Relaxed structures from a DFT study of these cases:
- cleavage on the (210) plane of Mo (Im-3m)
- the (210) surface of Mo (Im-3m)

They can include metastable forms, forms that only their symmetry keeps from distorting, and reference structures, such as a clean host or a free molecule. Many lattices were held, and may come from another functional. Learned potentials proposed many of the starting structures, and made any amorphous part.

A slab (22 Mo atoms), relaxed in r2SCAN with the first 6 atoms held:
22
Lattice="3.1514 0 0 0 7.0467 0 0 0 27.3" pbc="T T F"
Mo 1.575 2.114 11.887
Mo 3.151 0 12.592
Mo 1.575 4.932 13.296
Mo 3.151 2.818 14.001
Mo 1.575 0.704 14.706
Mo 3.151 5.637 15.41
Mo 1.575 4.815 6.46
Mo 3.151 2.871 7.008
Mo 1.575 0.768 7.7
Mo 3.151 5.646 8.318
Mo 1.575 3.51 9.1
Mo 3.151 1.393 9.745
Mo 1.575 6.326 10.486
Mo 3.151 4.225 11.178
Mo 1.575 3.526 16.12
Mo 3.151 1.425 16.811
Mo 1.575 6.358 17.552
Mo 3.151 4.24 18.198
Mo 1.575 2.104 18.98
Mo 3.151 6.983 19.598
Mo 1.575 4.88 20.29
Mo 3.151 2.936 20.838

A slab (44 Mo atoms), relaxed in r2SCAN with the first 12 atoms held:
44
Lattice="3.1514 0 0 0 14.0935 0 0 0 27.3" pbc="T T F"
Mo 1.576 2.114 11.887
Mo 1.576 9.161 11.887
Mo 0 0 12.592
Mo 0 7.047 12.592
Mo 1.576 4.933 13.297
Mo 1.576 11.979 13.297
Mo 0 2.819 14.001
Mo 0 9.865 14.001
Mo 1.576 0.705 14.706
Mo 1.576 7.751 14.706
Mo 0 5.637 15.411
Mo 0 12.684 15.411
Mo 1.576 4.818 6.455
Mo 1.576 11.865 6.455
Mo 0 2.875 7.009
Mo 0 9.922 7.009
Mo 1.576 0.767 7.698
Mo 1.576 7.814 7.698
Mo 0 5.647 8.315
Mo 0 12.694 8.315
Mo 1.576 3.511 9.1
Mo 1.576 10.557 9.1
Mo 0 1.394 9.743
Mo 0 8.441 9.743
Mo 1.576 6.326 10.489
Mo 1.576 13.373 10.489
Mo 0 4.226 11.174
Mo 0 11.273 11.174
Mo 1.576 3.525 16.124
Mo 1.576 10.572 16.124
Mo 0 1.425 16.809
Mo 0 8.472 16.809
Mo 1.576 6.357 17.555
Mo 1.576 13.404 17.555
Mo 0 4.241 18.198
Mo 0 11.288 18.198
Mo 1.576 2.104 18.983
Mo 1.576 9.151 18.983
Mo 0 6.984 19.6
Mo 0 14.031 19.6
Mo 1.576 4.876 20.29
Mo 1.576 11.923 20.29
Mo 0 2.933 20.844
Mo 0 9.98 20.844

A slab (44 Mo atoms), relaxed in r2SCAN with the first 10 atoms held:
44
Lattice="3.1514 0 0 0 14.0935 0 0 0 28" pbc="T T F"
Mo 0.001 0.002 12.592
Mo 0.001 7.049 12.592
Mo 1.576 4.935 13.296
Mo 1.576 11.981 13.296
Mo 0.001 2.821 14.001
Mo 0.001 9.867 14.001
Mo 1.576 0.707 14.706
Mo 1.576 7.753 14.706
Mo 0.001 5.639 15.41
Mo 0.001 12.686 15.41
Mo 1.576 11.812 6.477
Mo 0.001 9.894 7.015
Mo 0.001 2.702 7.138
Mo 1.576 0.773 7.672
Mo 1.576 7.788 7.767
Mo 0.001 12.686 8.331
Mo 0.001 5.669 8.382
Mo 1.576 3.536 9.023
Mo 1.576 10.556 9.114
Mo 0.001 1.388 9.783
Mo 0.001 8.44 9.774
Mo 1.576 6.315 10.47
Mo 1.576 13.379 10.461
Mo 0.001 4.221 11.17
Mo 0.001 11.27 11.203
Mo 1.576 2.117 11.882
Mo 1.576 9.151 11.899
Mo 1.576 3.536 16.103
Mo 1.576 10.571 16.12
Mo 0.001 1.417 16.799
Mo 0.001 8.467 16.831
Mo 1.576 6.373 17.531
Mo 1.576 13.403 17.541
Mo 0.001 4.248 18.228
Mo 0.001 11.3 18.218
Mo 1.576 2.132 18.888
Mo 1.576 9.152 18.979
Mo 0.001 7.019 19.62
Mo 0.001 0.002 19.671
Mo 1.576 4.9 20.235
Mo 1.576 11.915 20.33
Mo 0.001 9.986 20.864
Mo 0.001 2.794 20.986
Mo 1.576 0.876 21.525
